First-principles data

MgSeO<sub>3</sub>·6H<sub>2</sub>O (space group R3)
functional: r2SCAN+rVV10
H 1s PDOS per atom integrated over occupied states: 0.4
hydrogen 1s band centre (filled states only, valence band top at zero): -6.77 eV
Se 4p PDOS per atom integrated over occupied states: 2.1
selenium 4p band centre (filled states only, valence band top at zero): -4.15 eV
O 2p PDOS per atom integrated over occupied states: 5.0
oxygen 2p band centre (filled states only, valence band top at zero): -3.27 eV

ZrCr<sub>2</sub>CP (space group Cmcm)
functional: r2SCAN
Zr 4d PDOS per atom integrated over occupied states: 2.9
Cr 3d PDOS per atom integrated over occupied states: 5.3
centroid of the occupied Cr 3d PDOS (E<sub>F</sub> = 0): -2.62 eV
C 2p PDOS per atom integrated over occupied states: 3.3
centroid of the occupied C 2p PDOS (E<sub>F</sub> = 0): -4.03 eV
P 3p PDOS per atom integrated over occupied states: 3.6

Ca-Y-Ag-Ga compound CaYAg<sub>2</sub>Ga<sub>4</sub> (space group Amm2)
functional: r2SCAN
Y 4d PDOS per atom integrated over occupied states: 2.1
centroid of the occupied Y 4d PDOS (E<sub>F</sub> = 0): -2.48 eV
Ag 4d PDOS per atom integrated over occupied states: 9.7
centroid of the occupied Ag 4d PDOS (E<sub>F</sub> = 0): -5.50 eV
Ga 4s PDOS per atom integrated over occupied states: 1.2
centroid of the occupied Ga 4s PDOS (E<sub>F</sub> = 0): -6.66 eV

yttrium ruthenium iridium boride (Y<sub>2</sub>Ru<sub>4</sub>IrB<sub>4</sub>) (space group Fmmm)
functional: r2SCAN
Y 4d PDOS per atom integrated over occupied states: 1.8
centroid of the occupied Y 4d PDOS (E<sub>F</sub> = 0): -2.62 eV
Ru 4d PDOS per atom integrated over occupied states: 7.3
centroid of the occupied Ru 4d PDOS (E<sub>F</sub> = 0): -2.70 eV
Ir 5d PDOS per atom integrated over occupied states: 7.8
centroid of the occupied Ir 5d PDOS (E<sub>F</sub> = 0): -3.28 eV

scandium gold selenide (Sc<sub>2</sub>AuSe) (space group Cmcm)
functional: r2SCAN
Sc 3d PDOS per atom integrated over occupied states: 1.9
centroid of the occupied Sc 3d PDOS (E<sub>F</sub> = 0): -2.62 eV
Au 5d PDOS per atom integrated over occupied states: 9.5
centroid of the occupied Au 5d PDOS (E<sub>F</sub> = 0): -5.32 eV
Se 4p PDOS per atom integrated over occupied states: 4.8
centroid of the occupied Se 4p PDOS (E<sub>F</sub> = 0): -4.85 eV

Ni-Cu compound NiCu (space group P-3m1)
functional: r2SCAN
Ni 3d PDOS per atom integrated over occupied states: 8.8
centroid of the occupied Ni 3d PDOS (E<sub>F</sub> = 0): -2.16 eV
Cu 3d PDOS per atom integrated over occupied states: 9.8
centroid of the occupied Cu 3d PDOS (E<sub>F</sub> = 0): -2.99 eV

Sc<sub>2</sub>Rh<sub>5</sub>B<sub>2</sub>As (space group P4/mbm)
functional: r2SCAN
As 4s PDOS per atom integrated over occupied states: 1.6
centroid of the occupied As 4s PDOS (E<sub>F</sub> = 0): -12.41 eV
As 4p PDOS per atom integrated over occupied states: 3.5
centroid of the occupied As 4p PDOS (E<sub>F</sub> = 0): -5.06 eV

TlScGeCl<sub>6</sub> (space group P312)
functional: r2SCAN+rVV10
Tl 6s PDOS per atom integrated over occupied states: 2.0
thallium 6s band centre (filled states only, valence band top at zero): -3.21 eV
Tl 6p PDOS per atom integrated over occupied states: 0.7
Sc 3d PDOS per atom integrated over occupied states: 1.5
Ge 4s PDOS per atom integrated over occupied states: 2.0
germanium 4s band centre (filled states only, valence band top at zero): -5.50 eV

Sr2(C2HO4)2(C2O4)·2H2O (space group P21/c)
functional: r2SCAN+rVV10
H 1s PDOS per atom integrated over occupied states: 0.4
hydrogen 1s band centre (filled states only, valence band top at zero): -7.25 eV
C 2p PDOS per atom integrated over occupied states: 1.8
carbon 2p band centre (filled states only, valence band top at zero): -6.21 eV
O 2p PDOS per atom integrated over occupied states: 4.7
oxygen 2p band centre (filled states only, valence band top at zero): -3.48 eV

K<sub>4</sub>Ti<sub>4</sub>OBr<sub>12</sub> (space group C2/m)
functional: r2SCAN+U+rVV10
K 3p PDOS per atom integrated over occupied states: 6.0
potassium 3p band centre (filled states only, valence band top at zero): -13.78 eV
Ti 3d PDOS per atom integrated over occupied states: 2.5
titanium 3d band centre (filled states only, valence band top at zero): -1.96 eV
O 2p PDOS per atom integrated over occupied states: 5.0
oxygen 2p band centre (filled states only, valence band top at zero): -5.44 eV

Ti-Co-In compound Ti<sub>5</sub>Co<sub>6</sub>In (space group Cmmm)
functional: r2SCAN
In 5p PDOS per atom integrated over occupied states: 2.9
centroid of the occupied In 5p PDOS (E<sub>F</sub> = 0): -3.43 eV

monoclinic K₂CeCu₂S₄ (space group C2/m)
functional: r2SCAN
K 3p PDOS per atom integrated over occupied states: 6.0
potassium 3p band centre (filled states only, valence band top at zero): -14.25 eV
Ce 5d PDOS per atom integrated over occupied states: 2.2
Ce 4f PDOS per atom integrated over occupied states: 1.0
cerium 4f band centre (filled states only, valence band top at zero): -1.30 eV
Cu 3d PDOS per atom integrated over occupied states: 9.7

HfZnIn2 (space group P4/mmm)
functional: r2SCAN
Hf 5d PDOS per atom integrated over occupied states: 3.5
centroid of the occupied Hf 5d PDOS (E<sub>F</sub> = 0): -2.40 eV
Zn 3d PDOS per atom integrated over occupied states: 9.9
centroid of the occupied Zn 3d PDOS (E<sub>F</sub> = 0): -7.82 eV
In 5s PDOS per atom integrated over occupied states: 1.1
centroid of the occupied In 5s PDOS (E<sub>F</sub> = 0): -6.60 eV

aluminum molybdenum sulfide (AlMo<sub>4</sub>S<sub>8</sub>) (space group R3m)
functional: r2SCAN
Al 3p PDOS per atom integrated over occupied states: 1.6
Mo 4d PDOS per atom integrated over occupied states: 5.1
molybdenum 4d band centre (filled states only, valence band top at zero): -2.89 eV
S 3p PDOS per atom integrated over occupied states: 4.4
sulfur 3p band centre (filled states only, valence band top at zero): -3.73 eV

rubidium thallium thorium chloride (RbTlThCl<sub>6</sub>) (space group P-31c)
functional: r2SCAN+rVV10
Th 5f PDOS per atom integrated over occupied states: 0.6
thorium 5f band centre (filled states only, valence band top at zero): -1.31 eV
Cl 3p PDOS per atom integrated over occupied states: 5.5
chlorine 3p band centre (filled states only, valence band top at zero): -1.57 eV

ErFe6Sn6 (space group Cmcm)
functional: r2SCAN
Er 5d PDOS per atom integrated over occupied states: 2.6
centroid of the occupied Er 5d PDOS (E<sub>F</sub> = 0): -2.97 eV
Fe 3d PDOS per atom integrated over occupied states: 6.8
centroid of the occupied Fe 3d PDOS (E<sub>F</sub> = 0): -2.90 eV
Sn 5s PDOS per atom integrated over occupied states: 1.4
centroid of the occupied Sn 5s PDOS (E<sub>F</sub> = 0): -8.11 eV

Ca<sub>5</sub>Ge<sub>2</sub>N<sub>6</sub> (space group C2/c)
functional: r2SCAN
Ge 4s PDOS per atom integrated over occupied states: 1.0
germanium 4s band centre (filled states only, valence band top at zero): -10.21 eV
Ge 4p PDOS per atom integrated over occupied states: 1.2
germanium 4p band centre (filled states only, valence band top at zero): -3.46 eV
N 2p PDOS per atom integrated over occupied states: 4.6
nitrogen 2p band centre (filled states only, valence band top at zero): -1.71 eV

Ca2Zn3 (space group Immm)
functional: r2SCAN
Zn 3d PDOS per atom integrated over occupied states: 10
centroid of the occupied Zn 3d PDOS (E<sub>F</sub> = 0): -7.31 eV

HfTi<sub>2</sub>NiRh<sub>2</sub>Al<sub>3</sub> (space group Amm2)
functional: r2SCAN
Rh 4d PDOS per atom integrated over occupied states: 8.3
centroid of the occupied Rh 4d PDOS (E<sub>F</sub> = 0): -3.21 eV
Al 3p PDOS per atom integrated over occupied states: 2.4
centroid of the occupied Al 3p PDOS (E<sub>F</sub> = 0): -3.11 eV

SrLaPd2In4 (space group Amm2)
functional: r2SCAN
La 5d PDOS per atom integrated over occupied states: 2.1
centroid of the occupied La 5d PDOS (E<sub>F</sub> = 0): -2.42 eV
La 4f PDOS per atom integrated over occupied states: 0.2
centroid of the occupied La 4f PDOS (E<sub>F</sub> = 0): -1.72 eV
Pd 4d PDOS per atom integrated over occupied states: 9.3
centroid of the occupied Pd 4d PDOS (E<sub>F</sub> = 0): -3.28 eV

La<sub>3</sub>SiN (space group Pnma)
functional: r2SCAN+rVV10
La 5d PDOS per atom integrated over occupied states: 1.9
centroid of the occupied La 5d PDOS (E<sub>F</sub> = 0): -1.99 eV
La 4f PDOS per atom integrated over occupied states: 0.2
centroid of the occupied La 4f PDOS (E<sub>F</sub> = 0): -2.08 eV
Si 3p PDOS per atom integrated over occupied states: 2.9
centroid of the occupied Si 3p PDOS (E<sub>F</sub> = 0): -1.89 eV

Ruddlesden-Popper Cs<sub>2</sub>CdCl<sub>4</sub>
functional: r2SCAN+rVV10
Cs 5p PDOS per atom integrated over occupied states: 6.0
cesium 5p band centre (filled states only, valence band top at zero): -6.02 eV
Cd 4d PDOS per atom integrated over occupied states: 10
cadmium 4d band centre (filled states only, valence band top at zero): -6.50 eV
Cl 3p PDOS per atom integrated over occupied states: 5.7
chlorine 3p band centre (filled states only, valence band top at zero): -1.02 eV

La<sub>4</sub>N<sub>2</sub>S<sub>3</sub> (space group Pnnm)
functional: r2SCAN
La 5d PDOS per atom integrated over occupied states: 1.7
lanthanum 5d band centre (filled states only, valence band top at zero): -2.44 eV
La 4f PDOS per atom integrated over occupied states: 0.2
lanthanum 4f band centre (filled states only, valence band top at zero): -1.19 eV
N 2p PDOS per atom integrated over occupied states: 3.9
nitrogen 2p band centre (filled states only, valence band top at zero): -1.04 eV

BaZnSn (space group P-6m2)
functional: r2SCAN
Ba 5p PDOS per atom integrated over occupied states: 6.0
centroid of the occupied Ba 5p PDOS (E<sub>F</sub> = 0): -14.02 eV
Zn 3d PDOS per atom integrated over occupied states: 10
centroid of the occupied Zn 3d PDOS (E<sub>F</sub> = 0): -7.45 eV
Sn 5s PDOS per atom integrated over occupied states: 1.7
centroid of the occupied Sn 5s PDOS (E<sub>F</sub> = 0): -7.18 eV

C19H15BrO3 (space group P-1)
functional: r2SCAN+rVV10
Br 4p PDOS per atom integrated over occupied states: 5.0
bromine 4p band centre (filled states only, valence band top at zero): -2.14 eV

Cr-Ni-Zn compound CrNi<sub>5</sub>Zn<sub>4</sub> (space group P4/mmm)
functional: r2SCAN
Cr 3d PDOS per atom integrated over occupied states: 5.1
centroid of the occupied Cr 3d PDOS (E<sub>F</sub> = 0): -2.14 eV
Ni 3d PDOS per atom integrated over occupied states: 9.0
centroid of the occupied Ni 3d PDOS (E<sub>F</sub> = 0): -1.80 eV
Zn 3d PDOS per atom integrated over occupied states: 10
centroid of the occupied Zn 3d PDOS (E<sub>F</sub> = 0): -7.43 eV

Cu2ZnSiSe4 (space group I-42m)
functional: r2SCAN
Cu 3d PDOS per atom integrated over occupied states: 9.8
copper 3d band centre (filled states only, valence band top at zero): -1.92 eV
Zn 3d PDOS per atom integrated over occupied states: 10
zinc 3d band centre (filled states only, valence band top at zero): -7.55 eV
Si 3p PDOS per atom integrated over occupied states: 2.2
Se 4p PDOS per atom integrated over occupied states: 4.8

C<sub>14</sub>H<sub>19</sub>NO<sub>4</sub>S (space group P2<sub>1</sub>)
functional: r2SCAN+rVV10
N 2p PDOS per atom integrated over occupied states: 3.7
nitrogen 2p band centre (filled states only, valence band top at zero): -5.50 eV
S 3p PDOS per atom integrated over occupied states: 4.0
sulfur 3p band centre (filled states only, valence band top at zero): -1.90 eV

Ca<sub>2</sub>LaFe<sub>2</sub>GaO<sub>8</sub> (space group Pm)
functional: r2SCAN+U
La 5d PDOS per atom integrated over occupied states: 1.1
lanthanum 5d band centre (filled states only, valence band top at zero): -2.95 eV
La 4f PDOS per atom integrated over occupied states: 0.2
lanthanum 4f band centre (filled states only, valence band top at zero): -2.12 eV
Fe 3d PDOS per atom integrated over occupied states: 5.7
iron 3d band centre (filled states only, valence band top at zero): -5.69 eV

plutonium nickel antimonide (Pu<sub>2</sub>NiSb<sub>4</sub>) (space group P-4m2)
functional: r2SCAN+rVV10
Pu 6d PDOS per atom integrated over occupied states: 2.7
Pu 5f PDOS per atom integrated over occupied states: 5.3
centroid of the occupied Pu 5f PDOS (E<sub>F</sub> = 0): -1.15 eV
Ni 3d PDOS per atom integrated over occupied states: 8.9
centroid of the occupied Ni 3d PDOS (E<sub>F</sub> = 0): -1.91 eV
Sb 5s PDOS per atom integrated over occupied states: 1.5

cesium potassium gold oxide (CsK<sub>2</sub>AuO<sub>2</sub>) (space group Pnma)
functional: r2SCAN
Cs 5p PDOS per atom integrated over occupied states: 5.9
cesium 5p band centre (filled states only, valence band top at zero): -9.04 eV
K 3p PDOS per atom integrated over occupied states: 5.9
potassium 3p band centre (filled states only, valence band top at zero): -13.51 eV
Au 5d PDOS per atom integrated over occupied states: 9.4
gold 5d band centre (filled states only, valence band top at zero): -3.35 eV

LaPtAuIn2 (space group P4/nmm)
functional: r2SCAN
La 5d PDOS per atom integrated over occupied states: 2.0
centroid of the occupied La 5d PDOS (E<sub>F</sub> = 0): -2.22 eV
La 4f PDOS per atom integrated over occupied states: 0.2
centroid of the occupied La 4f PDOS (E<sub>F</sub> = 0): -1.58 eV
Pt 5d PDOS per atom integrated over occupied states: 9.0
centroid of the occupied Pt 5d PDOS (E<sub>F</sub> = 0): -3.19 eV